| Compound | Symmetry | Functional | Remark | Net magnetic moment [μB per atom] |
|---|---|---|---|---|
| lanthanum nickel germanide (LaNi2Ge2) | I4/mmm, tetragonal | r2SCAN+rVV10 | - | 0.00 |
| Ra-Pd-Tl compound RaPdTl | C2/m, monoclinic | DFT (r2SCAN) | - | 0.00 |
| thortveitite-type In2Ge2O7 | - | r2SCAN+rVV10 | - | 0.00 |
| scandium aluminum oxide (ScAl3O6) | R3, rhombohedral | DFT (r2SCAN) | - | 0.00 |
| sodium aluminum bromide (Na3AlBr6) | C2, monoclinic | r2SCAN+rVV10 | - | 0.00 |
| ZrNF | R-3m, rhombohedral | r2SCAN+D4 | - | 0.00 |
| Pb2Cd(PO4)2 | C2/c, monoclinic | r2SCAN+rVV10 | - | 0.00 |
| cesium platinum gold phosphide (Cs2Pt4AuP2) | Cmmm, orthorhombic | r2SCAN+rVV10 | - | 0.00 |
| cesium rubidium fluoride (CsRbF) | P-3m1, trigonal | vdW-DF3-opt2 | - | 0.00 |
| Hf-Ta compound HfTa | Pm-3m, cubic | DFT (PBE) | - | 0.00 |
| Pt-Sn compound Pt3Sn | I4/mmm, tetragonal | DFT (r2SCAN) | - | 0.00 |
| Re2Os2Ir | R-3m | DFT (r2SCAN) | - | 0.00 |
| La-Ni-Cd-Sn compound La4Ni2CdSn | P21/m, monoclinic | DFT (r2SCAN) | - | 0.00 |
| Ru2VSi | Fm-3m | DFT (PBE) | - | 0.00 |
| strontium nickel gallium oxide (Sr6Ni4Ga2O17) | P-1, triclinic | r2SCAN+U | - | 0.00 |
| rubidium promethium fluoride (RbPmF4) | P4/mmm, tetragonal | DFT (r2SCAN) | 4f moments left out | 0.00 |